## AcAuAsH in P3m1, neutral missing actinium atom (v<sub>Ac</sub>), 32-atom supercell, referenced to the pure elements
DFT-HSE06 results
remark: doubtful: it includes the strain energy of another functional's geometry
energy of formation: 6.26 eV

## K<sub>4</sub>Au<sub>4</sub>Se<sub>7</sub>S in Imm2
DFT-HSE06 results
mass per unit volume: 5.609 g cm⁻³
average nearest-neighbor distance: 2.705 Å
unit-cell parameter a: 7.333 Å
b-axis lattice constant: 11.09 Å
cell parameter along the c axis: 11.13 Å
average distance d<sub>avg</sub> from Se to the 2 nearest atoms: 2.477 Å

## CaAg<sub>2</sub>TeSe<sub>4</sub> (1 1 0) in Imma, 5.7 Å thin film
PET-OMAD-S (machine-learned potential) results
surface energy σ: 0.25 J/m^2

## ZrTiV<sub>2</sub>N<sub>4</sub> in R3m, substitutional oxygen on the nitrogen site (O<sub>N</sub>) (site 4 of 8), doped with 12.5% oxygen
HSEsol results
D(E) averaged from about 0.4 eV below to about 0.4 eV above E<sub>F</sub>: 0.394 states/eV per atom

## LiNbO3-type zinc tin trioxide in R3c
DFT-HSE06 results
average volume per atom: 11.2 Å³ per atom

## AuCl in I41/amd
GW (G₀W₀@r2SCAN) results
calculated largest energy gap near the Fermi level: 3.510 eV
calculated energy gap between occupied and unoccupied states: 3.510 eV

## Ta4SnC2As in P-6m2, neutral Sn-on-As antisite, 32-atom cell, from the pure elements
optB88-vdW results
remark: doubtful: it includes the strain energy of another functional's geometry
energy of formation: 2.38 eV

## Fe<sub>5</sub>Pt<sub>2</sub>PdNi<sub>2</sub> (1 1 0) in Pmmm, 6.4 Å thin film
DFT-HSE06 results
calculated electronic band gap: 0.00 eV